Simulation summary

Q: What does HSE06 ΔSCF on r²SCAN+rVV10 geometries give for a surface Al atom (bonded to 5 O, and to Cl of the adsorbate; 1.7 Å below the adsorbate-free surface's top heavy atom; one of 2 alike) beside the adsorbed product of the step O-H* + HfCl4 → O-HfCl3* + HCl on hydroxyl-terminated alpha-Al2O3(1-102) with 4.1 terminal and 4.1 bridging OH groups per square nanometer (at a coverage of 0.82/nm²) (remark: its lab check passed, but had no case like this; its calibration, in a metal, may not carry over; the product may have lower forms)?
A: The Al 2p3/2 XPS peak position on a binding-energy scale zeroed at the adsorbate-free surface's vacuum level and calibrated with one measured line is 79.07 eV.